First-principles data

| formula | case | theory | remark | result |
|---|---|---|---|---|
| H-terminated Si(100)-(2×1), one H per surface dimer atom | tricarbonyl(trimethylenemethane)ruthenium adsorbed, 1.18 nm² supercell | ωB97M-V//r2SCAN+rVV10 | not checked against measurements | molecular adsorption energy (negative if bound) -0.49 eV |
| methylated amorphous SiO2 (a model of SiOCH), with 2.8 Si-CH3 and 1.4 OH per nm², carrying the product of O-H* + RuCpEt(CO)2 → O-RuEt(CO)2* + CpH | reaction RuEt(CO)2* + H2 → RuH(CO)2* + C2H6, 1.45 nm² supercell, gas pressure 10 Pa | transition-state theory on rev-vdW-DF2//r2SCAN+rVV10 | not checked against measurements; one patch of a glass that a learned potential made; the adsorbed molecule has a nearly broken bond; the slab may have a lower form | log10 of the net rate per site in s⁻¹, ignoring competing reactions (150 °C) 0.2; log10 of the net rate per site in s⁻¹, ignoring competing reactions (250 °C) 0.5; log10 of the net rate per site in s⁻¹, ignoring competing reactions (350 °C) 0.7; log10 of the net rate per site in s⁻¹, ignoring competing reactions (450 °C) 0.8 |
| gas-phase reaction Se(NHtBu)2 → Se(NHtBu) + NHtBu | - | PBE0-D3(BJ) | not checked against measurements | bond dissociation enthalpy at 298 K 198.5 kJ/mol; reaction entropy at 298 K and 1 bar 213 J/(mol K) |
| clean (101̄0) surface of ruthenium | reaction aniline → NHPh* + H* (by N-H scission), 0.92 nm² supercell | optB88-vdW//r2SCAN+rVV10 | not checked against measurements; its electronic state is in doubt; r2SCAN+rVV10's magnetism here may be an artefact | reaction energy (from the separated reactants to the adsorbed products, with the surface annealed) -3.17 eV |